When an O atom (neighbours In at 2.08 Å (which has 5 O), Ga at 2.09 Å (5 O), In at 2.12 Å (5 O), Zn at 2.14 Å (5 O)) in amorphous indium gallium zinc oxide with an atomic ratio of In:Ga:Zn = 5:1:6 (defect-free quenched configuration #4, spectral broadening 1 eV, measured ZnO peak used as the energy calibration standard) is calculated with LAK with a full core hole on r2SCAN geometries (remark: not checked against measurements; a learned potential made the glass), the peak absorption cross section at the oxygen K edge (1st peak out of 4) is 1.06 Mb, the σ_peak (O K-edge, 2nd of 4 peaks) is 0.66 Mb, the maximum cross-section of the 3rd of 4 peaks in the O K-edge absorption spectrum is 0.64 Mb and the peak absorption cross section σ_peak at the oxygen K edge (4th peak out of 4) is 0.38 Mb.
We ran LAK on r2SCAN geometries on an In atom (neighbours O at 2.12, 2.16, 2.21 and 2.24 Å; nearest metal Zn at 3.02 Å; 1.76 Å from the defect) with the most spin in its sphere at an O vacancy (charge +1; the missing O was bonded to 2 In and 2 Zn; nearest metals In at 1.8 Å, Zn at 2.3 Å, In at 2.6 Å, Zn at 3.2 Å and Zn at 3.3 Å) in amorphous indium-zinc oxide (1:3 In:Zn) (remark: a learned potential made the glass; it may ionize in a larger cell; this form is never the stable one in HSE06) and found that its s-channel spin population in the atom's projector augmented-wave sphere is 0.142 electrons, its p-orbital spin population in the atom's PAW sphere is 0.094 electrons and its on-site d spin population (PAW sphere) is -0.001 electrons.
We ran ωB97M-V//ωB97X-D3(BJ) on the gas-phase dissociative ionization e⁻ + TaF4(OSiMe3) → TaF4 + OSiMe3⁺ (rearranged) + 2 e⁻ (remark: not checked against measurements) and found that its 0 K thermochemical threshold energy is 11.39 eV.
We ran r2SCAN ΔSCF on r2SCAN+rVV10 geometries on an N atom (in a molecule with no bond to the surface; bonded to H and 3 C; donating an H bond to O) of intact adsorbed NMe3 on TiN(111) with a mixed O/OH termination (O:OH = 2:1) filling all sites of the next N layer (adsorption density 1.08 nm⁻²) (remark: its lab check passed, but had no case like this; an idealized termination; the hole is probably overscreened in this small cell; a charge-transfer final state, so the main line may lie higher) and found that its Fermi-referenced N 1s XPS binding energy calibrated to a single measured peak is 402.74 eV, its N 1s binding energy shift relative to the substrate peak is 5.53 eV and its N 1s XPS shift due to final-state effects, measured from the substrate's own peak is 2.51 eV.
We ran transition-state theory on optB88-vdW//r2SCAN+rVV10 on the reaction PhPO3H2 → C6H6O3P* + H* (by O-H scission; PhPO3H2 = phenylphosphonic acid) on amorphous Al₂O₃ with 7.2 OH/nm² (surface cell area 1.11 nm², p = 10 Pa) (remark: r2SCAN+rVV10 missed its lab check on sticking probabilities; a lower path may exist; includes a surface proton's move; one patch of a glass that a learned potential made; other bonds change too; the product can fall back, so it assumes a further step that takes 1 s; the slab has a lower form; with estimated vibrations) and found that its log₁₀ of the net reaction rate per surface site (s⁻¹) at 150 °C, side reactions ignored is 0.8, its log₁₀ of the net reaction rate per surface site (s⁻¹) at 250 °C, side reactions ignored is 0.9, its log₁₀ of the net reaction rate per surface site (s⁻¹) at 350 °C, side reactions ignored is 0.9 and its log₁₀ of the net reaction rate per surface site (s⁻¹) at 450 °C, side reactions ignored is 0.9.
We ran LAK on r2SCAN geometries on an O atom (bonded to 1 In and 2 Ga at 1.86 to 2.17 Å) in amorphous indium gallium zinc oxide with an atomic ratio of In:Ga:Zn = 3:1:2 (defect-free, melt-quenched sample 1) (remark: such values missed their lab check; a learned potential made the glass) and found that its ¹⁷O C_Q is 5.97 MHz.
We ran HSE06//r2SCAN+rVV10 on the removal of one surface atom as SiCl(g) on Si₀.₅Ge₀.₅(100)-(2×1), one H on each dimer atom, with 0.8 H nm⁻² subsequently substituted by Cl (cell area 1.23 nm²) (remark: not checked against measurements; an upper bound; one random arrangement of the alloy) and found that its removal energy at the easiest site found, with any ligands taken from the surface is 5.52 eV.
When a C atom (in C6H10; bonded to 2 C, and to C of the surface) of reacted 3-hexyne (turned into C7H13 (with CH3 from the slab, on Si)) on SiO₂ (amorphous, Si-CH₃ coverage 4.1 nm⁻²) (adsorption density 0.69 nm⁻²) is calculated with PBEsol ΔSCF on r2SCAN+rVV10 geometries (remark: its lab check passed, but had no case like this; one small patch, and a learned potential made the glass; other products may be lower), the C 1s XPS binding energy referred to the vacuum level of the surface before adsorption and calibrated to a single measured peak is 289.55 eV.
When the reaction O-[C3H9Si]* + HfCl4 → O-HfCl3* + [C3H9Si]Cl at a full inhibitor layer of (dimethylamino)trimethylsilane (bound by SiMe3(NMe2) + H* → SiC3H9* + C2H7N; 2.0 per nm²), less one molecule per cell, on β-Si3N4(0001) with 6.0 OH and 6.0 NH per nm² (1.50 nm² cell) is calculated with HSE06-D3(BJ)//r2SCAN+rVV10 (remark: not checked against measurements; the slab has a lower form), the E_TS − E(separated reactants) is 1.40 eV, the E_TS − E_IS, with the adsorbed state as initial state (IS) is 3.41 eV, the energy of the adsorbed products relative to the separated reactants is -0.44 eV and the overall energy change of reaction from isolated reactants to isolated products is 0.32 eV.
We ran r2SCAN-D4/SMD//B3LYP-D4 on peracetic acid oxidation of the Si-H bond of Si(OH)₃-H in water (3 more waters included explicitly, 1 mol dm⁻³ etchant, oxidation proceeds stepwise) (remark: this method missed its lab check) and found that its ΔG‡ at 25 °C (maximum rise in G from the reactants or any prior minimum) is 54.3 kJ/mol and its per-bond log10 TST rate (rate in s⁻¹) for 1 M etchant at T = 25 °C is 3.3.
When the reaction Mo(C6H6)2* → Mo(cyclo[CCHCHCHCHCH])(C6H6)* + H* on Mo(110) precovered with 1.7 C6H6 per nm² (A = 1.75 nm²) is calculated with harmonic transition-state theory on rev-vdW-DF2 (remark: this method missed its lab check on clean surfaces' barriers; any barrier to entering the layer is left out; may be too fast, as any rise to the separated fragments isn't counted), the log10 of the reactive uptake coefficient at 300 °C, excluding site blocking by the layer is 0.0.
We ran HSE06 on r2SCAN+rVV10 geometries on Ta in place of Hf paired with N in place of O at the 180° domain wall on (010) in polar orthorhombic (Pca21) HfO2 (wall without tetragonal-mode reversal or polar-layer shift, moving with O kept inside its metal tetrahedron, one q = 0 complex per 53 Å² of wall, located at (0, 0, 0) and (0.25, -0.25, 0.25) in the non-polar parent cell, 3-fold O site) (remark: not checked against measurements) and found that its migration barrier for the domain-wall step through the defect, easier direction is 0.070 eV, its domain-wall step barrier through the defect, harder direction is 0.249 eV, its E_a for domain-wall motion past the defect (overall, easy direction) is 0.360 eV, its overall migration barrier of the domain wall past the defect in the harder direction is 0.852 eV and its domain-wall propagation barrier in the absence of the defect, at equal wall area is 0.254 eV.
When the gas-phase dissociation NbF4(NHMe)⁻ → NbF3(NHMe) + F⁻ is calculated with ωB97M-V//ωB97X-D3(BJ) (remark: not checked against measurements), the 0 K dissociation energy is 3.68 eV.
When the aqueous reaction H3PO4 + Si(OH)(SiH3)3 → Si(OH)(SiH3)2(OP(O)(OH)2) + SiH4 (undissociated molecules at 1 mol/L in pure water, no explicit solvent) is calculated with LC-ωPBE-D3(BJ)/SMD//B3LYP-D4 (remark: checked against only a few measurements), the Δ_rG(25 °C) is -85.4 kJ/mol.
We ran r2SCAN on an O vacancy adjacent to Al at the Ga position in indium gallium zinc oxide (P2/m) (Ga and Zn ordered in rows, charge +2, on the O site with 1 Ga at 1.94 Å and 3 In at 2.21 to 2.23 Å, atom: O with 1 Al at 1.73 Å and 2 Zn at 1.99 Å, 1.7 Å from the defect) and found that its ground-state q_Bader(O) is -1.47 e and its change in O Bader charge relative to the perfect crystal is -0.17 e.
We ran r2SCAN+rVV10 on gold cluster containing 4 atoms, supported on copper(111) (lowest-energy 2D structure, lying flat) and found that its shortest Au-Au internuclear distance in the cluster is 2.70 angstrom, its shortest interatomic distance to Cu in the surface is 2.49 angstrom, its overall charge state of the cluster from Bader charge analysis is -1.00 e, its total Hirshfeld spin moment of the cluster is 0.0 Bohr magnetons and its adhesion energy relative to the free cluster frozen in its supported geometry (positive = bound) is 8.41 eV.
When the band of the symmetric Si-Cl stretch of Cl bonded to Si (mixed with the Si-Si stretch of Si bonded to three Cl and Si; one mode per cell) at the reacting site after the step SiHCl3(g) → SiCl3* + H* (at two bonded surface atoms (bare Si and bare Si)) on otherwise H-covered Si(110) (1.3 nm² cell) is calculated with PBEsol (remark: the product may have lower forms), the average bond length for the stretching mode is 2.058 angstrom.
We ran rev-vdW-DF2//r2SCAN+rVV10 on the reaction Ni(C2H5)* + Cl* + C2H6(g) → Ni(C2H5)2* + HCl(g) at a top Ni atom (originally bonded to 5 Cl) on (101̄4) NiCl₂ (cell area 1.44 nm²) (remark: not checked against measurements; another spin state is close in energy; includes a rearrangement of the surface; its electronic state is in doubt) and found that its ΔE of ligand uptake is 1.06 eV.
When H interstitial close to the Si(001)/Si₄O₅N₂ interface (0.5 Å from interface 1 in a-Si₄O₅N₂, bonded to 1 Si for q = +1 and to 1 Si for q = -1) is calculated with HSE06 (remark: one site in one model; one charge is only metastable; includes a wider rearrangement of the stack; a lower state of another sort isn't counted; the H stays a proton, with its electrons on the stack's own atoms; not converged with the cell's size; this method missed its lab check), the Fermi level above the amorphous Si₄O₅N₂ VBM at which charge states 0 and -1 have equal formation energy is 2.36 eV and the trap level (0/-1) below E_C of a-Si₄O₅N₂ is 3.65 eV.
We ran LDA on MgO:Be (rock salt, 2 Be_Mg in 16 f.u.) (one quasi-random cell, (001) film at 0% biaxial strain, space group Cm, pseudocubic axes a ≤ b, single domain at 0 K and fixed strain) (remark: the same calculation in r2SCAN+rVV10 missed its lab check; r2SCAN+rVV10 misses the rise in permittivity seen in real (Be,Mg)O films) and found that its mean static dielectric constant ε_0 is 9.85, its zero-frequency dielectric constant for E ⊥ film plane is 9.59, its total (electronic + ionic) dielectric constant along a is 9.60, its static dielectric constant along b is 10.4 and its static relative permittivity along the c axis is 9.59.
When a C atom (bonded to O and 2 C) of intact adsorbed hexafluoroacetylacetone (enol) on clean (1̄11)-oriented monoclinic HfO₂ surface (adsorption density 0.76 nm⁻²) is calculated with PBEsol ΔSCF on r2SCAN+rVV10 geometries (remark: not checked against measurements; at best metastable, as a reacted form is lower), the BE(C 1s) minus that of C bonded to O and 2 C in H(hfac) gas with non-H neighbors at 1.23, 1.43 and 1.54 Å is -2.19 eV.
When the reaction SiF* + H* → HF* + Si* on Si-terminated C54-TiSi2(111) is calculated with harmonic transition-state theory on r2SCAN+rVV10//rev-vdW-DF2 (remark: the same calculation in rev-vdW-DF2 missed its lab check on barriers; a lower path, on which other bonds change too, may exist), the log10 k_fwd (s⁻¹ per site, unit coverages) at 200 °C is -6.6, the log10 k_fwd (s⁻¹ per site, unit coverages) at 300 °C is -3.1 and the log10 k_fwd (s⁻¹ per site, unit coverages) at 400 °C is -0.7.
When a Ta atom (bonded to 6 N at 2.13 to 2.35 Å; 1.9 Å into the electrode from the electrode's outer plane) in a stack of TaN(001)/a-SiO₂/TaN(001) (+4.0 O/nm²) is calculated with r2SCAN ΔSCF (remark: atoms' shifts narrowly missed their lab check; one small model of the interface), the ΔBE (Ta 4f, Fermi-referenced solid minus vacuum-referenced TaF₅ gas) is -12.09 eV and the Ta 4f chemical shift from the mean binding energy in the electrode interior is -0.28 eV.
We ran RPBE ΔSCF on r2SCAN+rVV10 geometries on a surface Ir atom (bonded to H and 9 Ir; 1.2 Å below the adsorbate-free surface's top heavy atom; one of 2 alike) beside intact adsorbed ZrCp(NMe2)3 on Ir(111), with a quarter layer of O in fcc hollows (2×2) (coverage 0.98 per nm²) (remark: its lab check passed, but had no case like this) and found that its Fermi-referenced Ir 4f7/2 XPS binding energy calibrated to a single measured peak is 60.38 eV and its Ir 4f7/2 binding energy shift relative to the substrate peak is -0.43 eV.
When the gas-phase reaction [In(NEtMe)3]2 → 2 In(NEtMe)3 is calculated with ωB97M-V//PBE0-D3(BJ) (remark: not checked against measurements), the reaction enthalpy for dissociation at 298 K is 198.6 kJ/mol, the reaction Gibbs free energy at 298 K and 1 bar is 123 kJ/mol, the reaction Gibbs free energy at 500 K and 1 bar is 72 kJ/mol and the reaction Gibbs free energy at 700 K and 1 bar is 22 kJ/mol.
We ran r2SCAN+rVV10 on the Ru(0001)/double-layer graphene coincidence interface containing W (substituting on the most open Ru site, one solute atom per 0.82 nm², matched at 13:16 surface cells, rotated by 13.9°, graphene strained by -1% and -1%) (remark: not checked against measurements; an idealized interface, with no sites tried inside the graphene) and found that its segregation energy from substitutional solution in bulk ruthenium (negative when the solute is bound) is 0.13 eV.
When the gas-phase ion-pair formation e⁻ + InMe2(SH) → InMe(SH)⁺ + CH3⁻ + e⁻ is calculated with ωB97M-V//ωB97X-D3(BJ) (remark: not checked against measurements), the 0 K thermochemical threshold energy is 9.18 eV.
We ran r2SCAN on Mo2N (I41/amd) (r2SCAN structure) (remark: the lattice has imaginary phonons at 295 K in one or more functionals) and found that its areal ballistic conductance for transport normal to the (001) plane is 0.853 ×10¹⁵ S/m², its areal ballistic conductance for transport normal to the (100) plane is 0.933 ×10¹⁵ S/m², its areal ballistic conductance for transport normal to the (110) plane is 0.927 ×10¹⁵ S/m², its areal ballistic conductance for transport normal to the (101) plane is 0.925 ×10¹⁵ S/m² and its areal ballistic conductance for transport normal to the (111) plane is 0.929 ×10¹⁵ S/m².
We ran HSE06 on r2SCAN geometries on an O atom (bonded to 2 In and 2 Zn; to 3 In and 1 Zn without the defect; 2.39 Å from the defect) at an O vacancy (charge 0; the missing O was bonded to 1 In and 3 Zn; nearest metals Zn at 1.5 Å, Zn at 1.7 Å, Zn at 1.7 Å, Zn at 2.7 Å and In at 3.0 Å) in amorphous indium-zinc oxide (1:1 In:Zn) (remark: such values missed their lab check; a learned potential made the glass; it may ionize in a larger cell; includes a lasting rearrangement of the glass) and found that its ¹⁷O C_Q is -2.45 MHz.
We ran scalar-relativistic r2SCAN on an isolated system of one neutral carbon atom and one neutral chromium atom (lowest-energy electronic state found) and found that its ε_HOMO(R = 1.4 Å) is -3.74 eV.
When a freestanding (100) thin film (t = 0.73 nm) of PtAl (P2₁3) (6 atomic layers, both surfaces Al/Pt-terminated and cut 0.92 Å above the next Al/Pt plane, T = 300 K, transport along the lower-conductivity in-plane <100> direction) is calculated with r2SCAN (remark: not checked against measurements), the ballistic Landauer conductance per width is 4.39 G₀/nm, the area-normalized ballistic conductance is 0.465 ×10¹⁵ S/m², the ratio of ballistic conductance per cross-sectional area to that of the bulk is 2.30 and the ratio of electrical conductivity to that of the bulk for a common constant relaxation time is 2.00.
We ran rev-vdW-DF2 on SiHOH adsorbed on Si-terminated Mo3Si(110) (remark: this method missed its lab check; some starts fell apart, so it may be short-lived) and found that its formation energy referenced to gas-phase H₂O, SiH₄ and H₂ is -1.74 eV.